First-principles data

According to r2SCAN+rVV10 shifted to the HSE06 gap, monoclinic K2In2Te3 [C2/m] has a n (E ∥ a, λ = 589 nm) of 2.96, a RI at 589 nm (along b) of 2.96 and a refractive index at 589 nm normal to the ab plane of 3.00.
At the r2SCAN+U level, monoclinic Bi2MgCoO6 [P21/c] shows a net spin moment of 0.1 Bohr magnetons per atom.
At the r2SCAN level, orthorhombic Nb14IrGa [Cmmm] shows a bare intraband plasma frequency ħω_p of 4.69 eV, a minimum unscreened plasma energy over polarizations of 3.97 eV, a lowest plasmon energy of 11.83 eV, a LSPR quality factor −ε′/ε″ (λ = 633 nm) of 0.36, a solar absorptivity of the opaque material of 32 % and a T_vis of a 10 nm film of 18 %.
At the r2SCAN+rVV10 shifted to the HSE06 gap level, orthorhombic MgScInSe3 [Cmcm] shows a n (E ∥ a, λ = 589 nm) of 3.27, a RI at 589 nm (along b) of 3.38 and a c-axis refractive index at 589 nm of 3.23.
At the r2SCAN level, Ta4BTe5 [C2/m] shows a per-atom electron population of the occupied Te(5p) states of 4.3 and a normalized first moment of the occupied Te 5p projected density of states about E_F of -3.29 eV.
At the r2SCAN level, trigonal ordered Zr0.25Ti0.75Sb0.5P0.5 [P3m1] shows an EFG tensor eigenvalue V_zz for Zr of -0.77 ×10²¹ V/m², a quadrupole asymmetry parameter for zirconium of 0.00, an absolute value of the nuclear quadrupole coupling constant of zirconium of 3.26 MHz and a highest nuclear quadrupole resonance frequency of zirconium of 0.979 MHz.
According to r2SCAN, monoclinic AgS2O6F2 [P21/c] has a mean Bader basin volume V_Bader of Ag of 15.9 Å3, a mean Bader basin volume V_Bader of S of 3.7 Å3, a mean Bader basin volume V_Bader of O of 16.8 Å3 and a mean Bader basin volume V_Bader of F of 16.0 Å3.
According to r2SCAN, PbCrSeO6 [C2] has a DOS effective mass m_d* of the conduction band of 8.2 m0, a CB effective density of states at 300 K of 5.9e+20 per cm³, an energy offset of the next same-spin conduction band of 1.04 eV, a hole effective mass of 4.8 m0, a density of states effective mass of holes of 6.1 m0 and an effective valence band density of states (300 K) of 3.8e+20 per cm³.
According to r2SCAN+rVV10, orthorhombic ordered Cs0.5Li0.5YS2 [Cmcm] has a mean Bader basin volume V_Bader of Cs of 33.3 Å3, a mean Bader basin volume V_Bader of Li of 3.2 Å3, a mean Bader basin volume V_Bader of Y of 14.9 Å3 and a mean Bader basin volume V_Bader of S of 32.4 Å3.
According to r2SCAN shifted to the HSE06 gap + spin-orbit coupling, monoclinic Pb2CdO2ICl [Cm] has a direct absorption onset at α = 1 μm⁻¹ of 2.90 eV, a calculated absorption onset energy minus bandgap of 0.22 eV, a direct absorption onset at α = 10 μm⁻¹ of 3.68 eV, an absorption coefficient at 589 nm from direct transitions of 0.00 per μm and an ideal solar cell efficiency for a 0.5 μm thick absorber with direct absorption only of 5.1 %.
At the r2SCAN + spin-orbit coupling level, rhombohedral SrTi4(PO4)6 [R-3] shows a spin splitting of the valence band of 0.00 meV, a spin-splitting coefficient α_VB of 0.00 eV Å, a conduction-band spin splitting Δ_c of 0.00 meV and a conduction-band spin-splitting constant α of 0.00 eV Å.
According to HSE06, tetragonal SrCeVO4 [I4mm] has a max. abs. magnetic moment per V atom (within atomic spheres) of 1.44 μB and a max. abs. magnetic moment per Ce atom (within atomic spheres) of 0.93 μB.